* amorphous In-Ga-Zn oxide (In:Ga:Zn = 10:1:1), O atom (bonded to 3 In and 1 Zn; 3.27 Å from the defect) at an O vacancy holding one H (charge +1; as H on metal; the missing O was bonded to 4 In; nearest metals In at 2.2 Å, In at 2.2 Å, In at 2.3 Å, In at 2.3 Å and In at 3.4 Å): r2SCAN meta-GGA (remark: such values missed their lab check; a learned potential made the glass) ¹⁷O NMR quadrupolar coupling parameter C_Q 2.19 MHz, asymmetry η$_Q$ of the quadrupole coupling tensor 0.52
* gas-phase reaction SbH2(OH) → SbH + H2O: CCSD(T)//PBE0-D3(BJ) (remark: not checked against measurements) reaction enthalpy at 298 K 78.8 kJ mol⁻¹
* polar orthorhombic (Pca21) HfO2 with Sr on 3.12% of the cation sites and compensating vacancies on 1.56% of the O sites, (001) film at +3% biaxial strain, one quasi-random Hf31SrO63 cell, single domain, axis 1 the long one and 3 along the polarization as counted from fluorite: r2SCAN+rVV10 (remark: not checked against measurements) second-order elastic constant C44 82 GPa, second-order elastic constant C55 42 GPa, second-order elastic constant C66 89 GPa
* gas-phase ion-pair formation e⁻ + ZnMeEt → ZnEt⁺ + CH3⁻ + e⁻: ωB97M-V//ωB97X-D3(BJ) (remark: not checked against measurements) E$_{th}$ (thermochemical, 0 K) 10.04 eV
* β-Si$_3$N$_4$, Al dopant on a Si site, spin-1/2 center with charge 0, near-Cs symmetry: DD-PBE0 on HSE06 geometries sum of Al atomic spin populations 0.00 electrons, sum of N atomic spin populations 1.00 electrons, sum of Si atomic spin populations 0.00 electrons
* Ti$_2$N [#136], Sn$_\text{i}$ diffusion: RPBE on r2SCAN geometries (remark: not checked against measurements) diffusion barrier along [001] 0.65 eV, barrier to long-range 3D migration 2.00 eV, transition-state solution energy of Sn, highest saddle, vs. elemental bulk Sn 6.77 eV
* c-Si, pair made of a single vacancy and a single vacancy, charge -1, spin 1/2, about Cs symmetry, nucleus: Si with 4 Si at 2.35 to 2.37 Å, 8.86 Å from the atom with the most spin, mean of 2 alike: HSE06 hybrid DFT (remark: the ground state is unsure; may not be the lowest state of this charge; may be spin-contaminated; not the lowest state that a search found; the isotropic part lacks core polarization) smallest-magnitude principal value of the ²⁹Si hyperfine tensor 21.7 MHz, ²⁹Si principal hyperfine coupling constant (intermediate in magnitude) 22.5 MHz, ²⁹Si A-tensor eigenvalue of greatest magnitude 33.9 MHz
* gas-phase dissociative ionization e⁻ + SnH2Me → SnH2⁺ (as loosely held pieces) + CH3 + 2 e⁻: CCSD(T)//ωB97X-D3(BJ) (remark: not checked against measurements) E$_{th}$ (thermochemical, 0 K) 9.44 eV